According to a photodiode's simulation (drift-diffusion, with HSE06's gap and carriers and r2SCAN+rVV10's spectrum), Hf2K2S5 [C2/m, #12] (wavelength: 850, thickness: 1000, diameter: 20, bias: 1, gap: HSE06, bands: hse06) has a quantum efficiency at 850 nm of 0.00 % and a bandwidth-efficiency product of 0.00 GHz.